Simulation summary

Formula & Case & Theory & Remark & Relative activation energy for vacancy hopping vs Ru (barrier difference less binding) [eV] \\
\hline
Bi on Ru's site in amorphous Ru50Ta50 & mean over sites & PBEsol on r2SCAN geometries & the same calculation in r2SCAN missed its lab check; a learned potential made the glass; some hops differ from the host atom's; only 1 site gave a value; sites were chosen for an easy hop of the host's atom & -1.03 \\
substitutional W on the Ru site in amorphous Ru$_{50}$Ta$_{50}$ & averaged over sites & PBEsol on r2SCAN geometries & the same calculation in r2SCAN missed its lab check; a learned potential made the glass; only 1 site gave a value; sites were chosen for an easy hop of the host's atom & -0.07 \\
substitutional W on the Ru site in amorphous Ru$_{50}$Ti$_{50}$ & averaged over sites & DFT-r2SCAN & this method missed its lab check; a learned potential made the glass; sites were chosen for an easy hop of the host's atom & 0.10 \\
substitutional Be on the Ru site in amorphous Ru$_{50}$Zr$_{50}$ & averaged over sites & RPBE on r2SCAN geometries & the same calculation in r2SCAN missed its lab check; a learned potential made the glass; sites were chosen for an easy hop of the host's atom & 0.50 \\